Relaxed structures from a DFT study of these cases, among others:
- the reaction 1/2 H2(g) → H(surface) on initially bare Ru(10-10), after adsorbing 1.1 H per nm²
- the reaction H(g) → H(surface) on initially bare Ru(10-10), after adsorbing 1.1 H per nm²
- the removal of one surface atom as Ru(g) on initially bare Ru(10-10), after adsorbing 1.1 H per nm²
- the removal of one surface atom as Ru(g) on bare Ru(10-10)
- the reaction 1/2 H2(g) → H(surface) on initially bare Ru(10-10), after adsorbing 2.2 H per nm²
- the reaction H(g) → H(surface) on initially bare Ru(10-10), after adsorbing 2.2 H per nm²
- the removal of one surface atom as Ru(g) on initially bare Ru(10-10), after adsorbing 2.2 H per nm²
- the reaction 1/2 H2(g) → H(surface) on initially bare Ru(10-10), after adsorbing 4.4 H per nm²

They can include metastable forms and reference structures, such as a clean host or a free molecule. Learned potentials proposed many of the starting structures, and made any amorphous part.

The surface at one coverage (HRu64), relaxed in r2SCAN+rVV10 with the first 16 atoms held:
65
Lattice="10.788 0 0 0 8.5036 0 0 0 27" pbc="T T F"
Ru 0 1.063 2
Ru 2.697 1.063 2
Ru 5.394 1.063 2
Ru 8.091 1.063 2
Ru 0 5.315 2
Ru 2.697 5.315 2
Ru 5.394 5.315 2
Ru 8.091 5.315 2
Ru 1.349 3.189 2.779
Ru 4.045 3.189 2.779
Ru 6.742 3.189 2.779
Ru 9.44 3.189 2.779
Ru 1.349 7.441 2.779
Ru 4.045 7.441 2.779
Ru 6.742 7.441 2.779
Ru 9.44 7.441 2.779
Ru 1.348 1.064 4.27
Ru 4.046 1.063 4.271
Ru 6.742 1.062 4.271
Ru 9.439 1.063 4.271
Ru 1.348 5.314 4.27
Ru 4.046 5.315 4.271
Ru 6.742 5.316 4.271
Ru 9.439 5.315 4.271
Ru 2.698 3.189 5.046
Ru 5.395 3.189 5.049
Ru 8.09 3.189 5.049
Ru 10.787 3.189 5.046
Ru 0.002 7.441 5.044
Ru 2.695 7.441 5.044
Ru 5.399 7.441 5.052
Ru 8.086 7.441 5.052
Ru -0.001 1.066 6.652
Ru 2.697 1.066 6.652
Ru 5.393 1.055 6.653
Ru 8.092 1.055 6.653
Ru -0.001 5.311 6.652
Ru 2.697 5.311 6.652
Ru 5.393 5.323 6.653
Ru 8.092 5.323 6.653
Ru 1.348 3.189 7.42
Ru 4.046 3.189 7.422
Ru 6.742 3.189 7.416
Ru 9.439 3.189 7.422
Ru 1.348 7.441 7.424
Ru 4.027 7.441 7.401
Ru 6.742 7.441 7.439
Ru 9.457 7.441 7.401
Ru 1.349 1.065 8.96
Ru 4.048 1.052 8.957
Ru 6.743 1.074 8.954
Ru 9.437 1.052 8.957
Ru 1.349 5.313 8.96
Ru 4.048 5.326 8.957
Ru 6.743 5.304 8.954
Ru 9.437 5.326 8.957
Ru 2.699 3.189 9.636
Ru 5.389 3.189 9.634
Ru 8.096 3.189 9.634
Ru 10.786 3.189 9.636
Ru 0.007 7.441 9.64
Ru 2.69 7.441 9.64
Ru 5.42 7.441 9.673
Ru 8.065 7.441 9.672
H 6.743 7.439 10.902

The surface at one coverage (H2Ru64), relaxed in r2SCAN+rVV10 with the first 16 atoms held:
66
Lattice="10.788 0 0 0 8.5036 0 0 0 27" pbc="T T F"
Ru 0 1.063 2
Ru 2.697 1.063 2
Ru 5.394 1.063 2
Ru 8.091 1.063 2
Ru 0 5.315 2
Ru 2.697 5.315 2
Ru 5.394 5.315 2
Ru 8.091 5.315 2
Ru 1.349 3.189 2.779
Ru 4.045 3.189 2.779
Ru 6.742 3.189 2.779
Ru 9.44 3.189 2.779
Ru 1.349 7.441 2.779
Ru 4.045 7.441 2.779
Ru 6.742 7.441 2.779
Ru 9.44 7.441 2.779
Ru 1.348 1.064 4.27
Ru 4.045 1.063 4.271
Ru 6.742 1.062 4.269
Ru 9.439 1.063 4.271
Ru 1.348 5.313 4.27
Ru 4.045 5.315 4.271
Ru 6.742 5.316 4.27
Ru 9.439 5.315 4.271
Ru 5.397 3.189 5.045
Ru 8.088 3.189 5.045
Ru 0.003 7.441 5.046
Ru 2.694 7.441 5.045
Ru 0.004 3.189 5.052
Ru 2.693 3.189 5.052
Ru 5.398 7.441 5.052
Ru 8.087 7.441 5.052
Ru 2.699 1.073 6.653
Ru 5.392 1.052 6.653
Ru 8.093 1.052 6.653
Ru 10.786 1.074 6.653
Ru 2.699 5.304 6.654
Ru 5.392 5.325 6.653
Ru 8.093 5.325 6.653
Ru 10.786 5.304 6.654
Ru 1.348 3.189 7.44
Ru 4.063 3.189 7.404
Ru 6.742 3.189 7.421
Ru 9.422 3.189 7.404
Ru 1.348 7.441 7.421
Ru 4.028 7.441 7.404
Ru 6.742 7.441 7.44
Ru 9.457 7.441 7.404
Ru 1.349 1.054 8.954
Ru 4.045 1.063 8.956
Ru 6.742 1.072 8.954
Ru 9.44 1.063 8.956
Ru 1.349 5.324 8.954
Ru 4.045 5.314 8.956
Ru 6.743 5.305 8.954
Ru 9.44 5.314 8.956
Ru 5.396 3.189 9.636
Ru 8.089 3.189 9.636
Ru 0.002 7.441 9.637
Ru 2.695 7.441 9.636
Ru 0.025 3.189 9.669
Ru 2.672 3.189 9.669
Ru 5.419 7.441 9.669
Ru 8.066 7.441 9.669
H 1.348 3.198 10.899
H 6.743 7.43 10.898

The surface at one coverage (H4Ru64), relaxed in r2SCAN+rVV10 with the first 16 atoms held:
68
Lattice="10.788 0 0 0 8.5036 0 0 0 27" pbc="T T F"
Ru 0 1.063 2
Ru 2.697 1.063 2
Ru 5.394 1.063 2
Ru 8.091 1.063 2
Ru 0 5.315 2
Ru 2.697 5.315 2
Ru 5.394 5.315 2
Ru 8.091 5.315 2
Ru 1.349 3.189 2.779
Ru 4.045 3.189 2.779
Ru 6.742 3.189 2.779
Ru 9.44 3.189 2.779
Ru 1.349 7.441 2.779
Ru 4.045 7.441 2.779
Ru 6.742 7.441 2.779
Ru 9.44 7.441 2.779
Ru 1.349 1.063 4.272
Ru 4.046 1.063 4.272
Ru 6.743 1.063 4.272
Ru 9.44 1.063 4.271
Ru 1.349 5.315 4.273
Ru 4.046 5.314 4.273
Ru 6.743 5.315 4.273
Ru 9.44 5.315 4.273
Ru 0.008 3.189 5.05
Ru 2.69 3.188 5.051
Ru 5.402 3.188 5.051
Ru 8.083 3.189 5.051
Ru 2.705 7.441 5.051
Ru 5.386 7.441 5.051
Ru 8.099 7.441 5.051
Ru 10.781 7.441 5.051
Ru 0 1.063 6.655
Ru 2.697 1.062 6.655
Ru 5.394 1.063 6.655
Ru 8.091 1.063 6.654
Ru 0.001 5.314 6.654
Ru 2.697 5.314 6.654
Ru 5.394 5.315 6.654
Ru 8.091 5.315 6.654
Ru 4.046 3.189 7.374
Ru 9.44 3.189 7.375
Ru 1.349 7.44 7.375
Ru 6.742 7.441 7.375
Ru 1.349 3.189 7.45
Ru 6.742 3.188 7.45
Ru 4.046 7.439 7.45
Ru 9.44 7.441 7.45
Ru 1.349 1.028 8.952
Ru 6.743 1.029 8.951
Ru 4.046 1.097 8.952
Ru 9.44 1.098 8.952
Ru 1.349 5.349 8.951
Ru 4.046 5.279 8.951
Ru 6.743 5.349 8.952
Ru 9.44 5.281 8.951
Ru 0.034 3.188 9.669
Ru 2.664 3.187 9.669
Ru 5.428 3.188 9.67
Ru 8.058 3.189 9.669
Ru 2.731 7.441 9.67
Ru 5.361 7.44 9.67
Ru 8.125 7.441 9.669
Ru 10.755 7.441 9.669
H 1.349 3.169 10.899
H 6.743 3.223 10.9
H 4.046 7.405 10.899
H 9.439 7.377 10.899

The surface at one coverage (H6Ru64), relaxed in r2SCAN+rVV10 with the first 16 atoms held:
70
Lattice="10.788 0 0 0 8.5036 0 0 0 27" pbc="T T F"
Ru 0 1.063 2
Ru 2.697 1.063 2
Ru 5.394 1.063 2
Ru 8.091 1.063 2
Ru 0 5.315 2
Ru 2.697 5.315 2
Ru 5.394 5.315 2
Ru 8.091 5.315 2
Ru 1.349 3.189 2.779
Ru 4.045 3.189 2.779
Ru 6.742 3.189 2.779
Ru 9.44 3.189 2.779
Ru 1.349 7.441 2.779
Ru 4.045 7.441 2.779
Ru 6.742 7.441 2.779
Ru 9.44 7.441 2.779
Ru 1.348 1.062 4.271
Ru 4.045 1.064 4.268
Ru 6.743 1.062 4.271
Ru 9.44 1.064 4.27
Ru 1.348 5.316 4.271
Ru 4.045 5.314 4.268
Ru 6.743 5.316 4.271
Ru 9.44 5.314 4.27
Ru 0.002 3.189 5.056
Ru 2.695 3.189 5.057
Ru 5.396 3.189 5.056
Ru 8.089 3.189 5.056
Ru 2.704 7.44 5.054
Ru 5.387 7.44 5.054
Ru 8.098 7.44 5.053
Ru 10.78 7.44 5.053
Ru 0 1.067 6.657
Ru 2.696 1.066 6.657
Ru 5.395 1.066 6.657
Ru 8.09 1.067 6.657
Ru 0.001 5.311 6.657
Ru 2.696 5.311 6.658
Ru 5.395 5.311 6.658
Ru 8.09 5.311 6.658
Ru 1.349 3.189 7.402
Ru 4.046 3.188 7.398
Ru 6.742 3.189 7.402
Ru 9.44 3.188 7.398
Ru 1.348 7.441 7.381
Ru 6.743 7.441 7.381
Ru 4.046 7.439 7.459
Ru 9.44 7.439 7.457
Ru 1.348 1.056 8.947
Ru 4.046 1.091 8.947
Ru 6.743 1.056 8.947
Ru 9.44 1.09 8.948
Ru 1.349 5.321 8.95
Ru 4.046 5.286 8.947
Ru 6.743 5.321 8.949
Ru 9.44 5.287 8.949
Ru 0.003 3.188 9.72
Ru 2.695 3.188 9.722
Ru 5.397 3.188 9.722
Ru 8.088 3.188 9.719
Ru 2.729 7.439 9.665
Ru 5.362 7.438 9.665
Ru 8.121 7.438 9.665
Ru 10.758 7.439 9.665
H 1.348 3.106 10.915
H 6.743 3.058 10.91
H 4.045 3.201 10.917
H 9.439 3.203 10.915
H 4.045 7.505 10.892
H 9.439 7.506 10.889

The surface at one coverage (H6Ru64, net moment 1.6 μB), relaxed in r2SCAN+rVV10 with the first 16 atoms held:
70
Lattice="10.788 0 0 0 8.5036 0 0 0 27" pbc="T T F"
Ru 0 1.063 2
Ru 2.697 1.063 2
Ru 5.394 1.063 2
Ru 8.091 1.063 2
Ru 0 5.315 2
Ru 2.697 5.315 2
Ru 5.394 5.315 2
Ru 8.091 5.315 2
Ru 1.349 3.189 2.779
Ru 4.045 3.189 2.779
Ru 6.742 3.189 2.779
Ru 9.44 3.189 2.779
Ru 1.349 7.441 2.779
Ru 4.045 7.441 2.779
Ru 6.742 7.441 2.779
Ru 9.44 7.441 2.779
Ru 1.347 1.062 4.271
Ru 4.045 1.063 4.271
Ru 6.743 1.062 4.27
Ru 9.44 1.064 4.271
Ru 1.35 5.313 4.269
Ru 4.046 5.316 4.273
Ru 6.741 5.315 4.269
Ru 9.438 5.314 4.271
Ru 0.005 3.191 5.055
Ru 2.69 3.191 5.051
Ru 5.403 3.191 5.052
Ru 8.083 3.191 5.057
Ru 2.702 7.441 5.05
Ru 5.392 7.441 5.057
Ru 8.094 7.441 5.059
Ru 10.781 7.44 5.051
Ru 0.003 1.071 6.655
Ru 2.698 1.064 6.657
Ru 5.391 1.055 6.655
Ru 8.091 1.062 6.655
Ru 0 5.309 6.658
Ru 2.692 5.314 6.662
Ru 5.396 5.323 6.659
Ru 8.094 5.319 6.656
Ru 1.359 3.187 7.446
Ru 4.047 3.189 7.383
Ru 6.732 3.188 7.439
Ru 9.439 3.188 7.383
Ru 1.346 7.441 7.387
Ru 4.027 7.442 7.432
Ru 6.744 7.44 7.386
Ru 9.459 7.435 7.431
Ru 6.736 1.044 8.943
Ru 9.434 1.082 8.947
Ru 6.742 5.343 8.945
Ru 1.355 1.035 8.953
Ru 4.05 1.089 8.95
Ru 1.347 5.344 8.956
Ru 4.051 5.295 8.956
Ru 9.438 5.297 8.952
Ru 0.031 3.163 9.694
Ru 2.667 3.194 9.666
Ru 5.424 3.192 9.662
Ru 8.06 3.164 9.689
Ru 2.726 7.433 9.673
Ru 5.386 7.433 9.709
Ru 8.096 7.45 9.708
Ru 10.758 7.454 9.671
H 9.438 4.014 10.586
H 1.345 3.195 10.911
H 6.75 3.361 10.892
H 9.418 7.303 10.896
H 6.745 7.53 10.901
H 4.063 7.57 10.901

The surface at one coverage (H8Ru64, net moment 1.7 μB), relaxed in r2SCAN+rVV10 with the first 16 atoms held:
72
Lattice="10.788 0 0 0 8.5036 0 0 0 27" pbc="T T F"
Ru 0 1.063 2
Ru 2.697 1.063 2
Ru 5.394 1.063 2
Ru 8.091 1.063 2
Ru 0 5.315 2
Ru 2.697 5.315 2
Ru 5.394 5.315 2
Ru 8.091 5.315 2
Ru 1.349 3.189 2.779
Ru 4.045 3.189 2.779
Ru 6.742 3.189 2.779
Ru 9.44 3.189 2.779
Ru 1.349 7.441 2.779
Ru 4.045 7.441 2.779
Ru 6.742 7.441 2.779
Ru 9.44 7.441 2.779
Ru 1.348 1.063 4.27
Ru 4.045 1.063 4.269
Ru 6.743 1.063 4.269
Ru 9.44 1.062 4.269
Ru 1.348 5.314 4.27
Ru 4.045 5.315 4.27
Ru 6.743 5.315 4.269
Ru 9.44 5.314 4.27
Ru 0 3.188 5.058
Ru 2.697 3.188 5.058
Ru 5.394 3.189 5.059
Ru 8.092 3.188 5.057
Ru 0 7.439 5.058
Ru 2.696 7.44 5.058
Ru 5.394 7.44 5.059
Ru 8.091 7.439 5.058
Ru 0 1.062 6.661
Ru 2.697 1.063 6.661
Ru 5.394 1.064 6.662
Ru 8.091 1.062 6.66
Ru 0.001 5.313 6.663
Ru 2.698 5.315 6.661
Ru 5.394 5.316 6.662
Ru 8.09 5.314 6.661
Ru 1.35 3.188 7.404
Ru 4.046 3.189 7.403
Ru 6.741 3.187 7.402
Ru 9.439 3.186 7.403
Ru 1.349 7.441 7.404
Ru 4.046 7.441 7.403
Ru 6.742 7.44 7.403
Ru 9.44 7.439 7.403
Ru 1.348 1.064 8.949
Ru 4.045 1.064 8.95
Ru 6.743 1.062 8.947
Ru 9.439 1.061 8.948
Ru 1.348 5.316 8.95
Ru 4.045 5.316 8.949
Ru 6.743 5.313 8.947
Ru 9.439 5.313 8.949
Ru 0 3.187 9.708
Ru 2.698 3.189 9.708
Ru 5.394 3.187 9.709
Ru 8.091 3.185 9.707
Ru 0 7.437 9.708
Ru 2.697 7.442 9.708
Ru 5.394 7.441 9.709
Ru 8.091 7.435 9.707
H 1.349 3.17 10.903
H 4.047 3.238 10.908
H 6.742 3.177 10.904
H 9.438 3.191 10.904
H 1.349 7.431 10.905
H 6.743 7.439 10.905
H 9.438 7.44 10.903
H 4.048 7.45 10.909

The surface at one coverage (H12Ru64), relaxed in r2SCAN+rVV10 with the first 16 atoms held:
76
Lattice="10.788 0 0 0 8.5036 0 0 0 27" pbc="T T F"
Ru 0 1.063 2
Ru 2.697 1.063 2
Ru 5.394 1.063 2
Ru 8.091 1.063 2
Ru 0 5.315 2
Ru 2.697 5.315 2
Ru 5.394 5.315 2
Ru 8.091 5.315 2
Ru 1.349 3.189 2.779
Ru 4.045 3.189 2.779
Ru 6.742 3.189 2.779
Ru 9.44 3.189 2.779
Ru 1.349 7.441 2.779
Ru 4.045 7.441 2.779
Ru 6.742 7.441 2.779
Ru 9.44 7.441 2.779
Ru 1.348 1.064 4.265
Ru 4.046 1.062 4.266
Ru 6.743 1.064 4.265
Ru 9.44 1.062 4.265
Ru 1.349 5.314 4.265
Ru 4.046 5.316 4.265
Ru 6.743 5.314 4.265
Ru 9.44 5.316 4.265
Ru 2.707 3.189 5.064
Ru 5.385 3.189 5.064
Ru 8.101 3.189 5.064
Ru 10.778 3.189 5.064
Ru 0.01 7.441 5.064
Ru 2.687 7.441 5.064
Ru 5.404 7.441 5.064
Ru 8.082 7.441 5.063
Ru 0 1.063 6.659
Ru 2.697 1.063 6.659
Ru 5.395 1.063 6.659
Ru 8.091 1.063 6.659
Ru 0 5.315 6.659
Ru 2.697 5.315 6.659
Ru 5.394 5.315 6.659
Ru 8.091 5.315 6.659
Ru 1.348 3.189 7.39
Ru 4.045 3.188 7.435
Ru 6.743 3.189 7.391
Ru 9.439 3.189 7.437
Ru 1.349 7.441 7.436
Ru 4.045 7.44 7.39
Ru 6.743 7.441 7.436
Ru 9.439 7.44 7.391
Ru 1.347 1.063 8.94
Ru 4.045 1.063 8.939
Ru 6.744 1.063 8.94
Ru 9.439 1.063 8.941
Ru 1.348 5.314 8.94
Ru 4.046 5.315 8.939
Ru 6.743 5.314 8.94
Ru 9.439 5.315 8.94
Ru 2.7 3.189 9.712
Ru 5.391 3.189 9.712
Ru 8.096 3.19 9.715
Ru 10.784 3.19 9.714
Ru 0.004 7.44 9.713
Ru 2.692 7.441 9.712
Ru 5.398 7.441 9.712
Ru 8.087 7.44 9.715
H 4.045 0.003 10.515
H 9.44 0.002 10.517
H 1.35 2.126 10.516
H 6.741 2.126 10.516
H 1.352 4.256 10.514
H 6.739 4.256 10.515
H 4.045 6.376 10.515
H 9.44 6.375 10.516
H 4.046 3.214 10.911
H 9.44 3.175 10.915
H 1.349 7.442 10.912
H 6.741 7.446 10.913

The surface at one coverage (H16Ru64), relaxed in r2SCAN+rVV10 with the first 16 atoms held:
80
Lattice="10.788 0 0 0 8.5036 0 0 0 27" pbc="T T F"
Ru 0 1.063 2
Ru 2.697 1.063 2
Ru 5.394 1.063 2
Ru 8.091 1.063 2
Ru 0 5.315 2
Ru 2.697 5.315 2
Ru 5.394 5.315 2
Ru 8.091 5.315 2
Ru 1.349 3.189 2.779
Ru 4.045 3.189 2.779
Ru 6.742 3.189 2.779
Ru 9.44 3.189 2.779
Ru 1.349 7.441 2.779
Ru 4.045 7.441 2.779
Ru 6.742 7.441 2.779
Ru 9.44 7.441 2.779
Ru 1.349 1.063 4.264
Ru 4.046 1.063 4.264
Ru 6.743 1.063 4.264
Ru 9.44 1.063 4.264
Ru 1.349 5.315 4.264
Ru 4.046 5.315 4.264
Ru 6.743 5.315 4.264
Ru 9.44 5.314 4.264
Ru 0 3.188 5.073
Ru 2.697 3.188 5.073
Ru 5.394 3.188 5.073
Ru 8.091 3.188 5.073
Ru 0 7.44 5.073
Ru 2.697 7.44 5.073
Ru 5.394 7.44 5.073
Ru 8.091 7.44 5.073
Ru 0 1.062 6.654
Ru 2.697 1.062 6.654
Ru 5.394 1.062 6.654
Ru 8.091 1.062 6.654
Ru 0 5.314 6.654
Ru 2.697 5.314 6.654
Ru 5.394 5.314 6.654
Ru 8.091 5.314 6.654
Ru 1.348 3.188 7.417
Ru 4.045 3.189 7.417
Ru 6.742 3.188 7.417
Ru 9.439 3.188 7.417
Ru 1.348 7.44 7.417
Ru 4.045 7.44 7.417
Ru 6.742 7.44 7.417
Ru 9.439 7.44 7.417
Ru 1.35 1.063 8.925
Ru 4.047 1.063 8.925
Ru 6.744 1.063 8.925
Ru 9.441 1.062 8.925
Ru 1.35 5.314 8.925
Ru 4.047 5.314 8.925
Ru 6.744 5.314 8.925
Ru 9.441 5.314 8.925
Ru 0.001 3.189 9.738
Ru 2.698 3.189 9.737
Ru 5.395 3.189 9.738
Ru 8.092 3.189 9.737
Ru 0.001 7.441 9.738
Ru 2.698 7.441 9.737
Ru 5.395 7.441 9.738
Ru 8.092 7.441 9.737
H 1.351 2.158 10.504
H 4.048 2.158 10.504
H 6.745 2.158 10.503
H 9.442 2.158 10.504
H 1.35 4.22 10.504
H 4.048 4.22 10.503
H 6.745 4.22 10.503
H 9.442 4.22 10.503
H 1.352 6.41 10.504
H 4.048 6.41 10.504
H 6.745 6.41 10.503
H 9.442 6.41 10.504
H 1.351 8.472 10.504
H 4.048 8.472 10.504
H 6.745 8.471 10.503
H 9.442 8.471 10.504

The surface at one coverage (H24Ru64, net moment 0.3 μB), relaxed in r2SCAN+rVV10 with the first 16 atoms held:
88
Lattice="10.788 0 0 0 8.5036 0 0 0 27" pbc="T T F"
Ru 0 1.063 2
Ru 2.697 1.063 2
Ru 5.394 1.063 2
Ru 8.091 1.063 2
Ru 0 5.315 2
Ru 2.697 5.315 2
Ru 5.394 5.315 2
Ru 8.091 5.315 2
Ru 1.349 3.189 2.779
Ru 4.045 3.189 2.779
Ru 6.742 3.189 2.779
Ru 9.44 3.189 2.779
Ru 1.349 7.441 2.779
Ru 4.045 7.441 2.779
Ru 6.742 7.441 2.779
Ru 9.44 7.441 2.779
Ru 1.35 1.063 4.261
Ru 4.045 1.062 4.264
Ru 6.743 1.062 4.264
Ru 9.439 1.063 4.262
Ru 1.351 5.314 4.263
Ru 4.045 5.314 4.264
Ru 6.743 5.314 4.264
Ru 9.439 5.313 4.261
Ru 0 3.188 5.067
Ru 2.695 3.189 5.058
Ru 5.395 3.188 5.062
Ru 8.092 3.187 5.057
Ru 0.001 7.441 5.071
Ru 2.698 7.442 5.062
Ru 5.391 7.441 5.074
Ru 8.092 7.441 5.063
Ru 8.094 1.068 6.649
Ru 8.094 5.312 6.647
Ru -0.001 1.077 6.661
Ru 2.692 1.072 6.65
Ru 5.393 1.069 6.656
Ru -0.001 5.301 6.656
Ru 2.699 5.317 6.657
Ru 5.394 5.313 6.657
Ru 1.35 3.185 7.428
Ru 4.038 3.183 7.408
Ru 6.753 3.184 7.412
Ru 9.435 3.188 7.435
Ru 1.335 7.439 7.398
Ru 4.045 7.441 7.413
Ru 6.749 7.435 7.394
Ru 9.444 7.439 7.394
Ru 4.019 1.049 8.896
Ru 6.765 1.04 8.895
Ru 1.369 1.052 8.904
Ru 9.417 1.053 8.897
Ru 1.359 5.322 8.894
Ru 4.044 5.337 8.907
Ru 6.754 5.32 8.888
Ru 9.425 5.333 8.899
Ru 5.392 3.144 9.703
Ru 0.008 7.453 9.707
Ru -0.001 3.189 9.766
Ru 2.687 7.432 9.838
Ru 5.36 7.459 9.762
Ru 2.715 3.203 9.883
Ru 8.078 3.183 9.886
Ru 8.124 7.448 9.953
H 2.698 1.584 10.338
H 5.36 4.765 10.258
H 8.071 4.843 10.265
H 2.767 4.895 10.254
H 8.075 1.575 10.353
H 1.287 6.395 10.45
H 6.738 6.426 10.433
H 9.463 0.002 10.503
H 9.483 6.383 10.487
H 4.08 8.418 10.537
H 1.314 8.477 10.518
H 6.728 8.489 10.499
H 5.386 1.973 10.783
H 0.008 2.114 10.945
H 1.334 3.215 10.933
H 4.13 3.206 10.928
H 6.66 3.219 10.924
H 9.459 3.19 10.938
H 10.786 4.245 10.963
H 5.146 6.806 11.202
H 2.875 6.933 11.341
H 2.647 3.299 11.481
H 8.152 3.258 11.484
H 8.084 7.393 11.537

A gas (H2Ru, net moment 2 μB), relaxed in r2SCAN+rVV10:
3
H2Ru
Ru -0.029 -0.317 -0.605
H 1.207 0.144 0.254
H -1.179 0.173 0.351
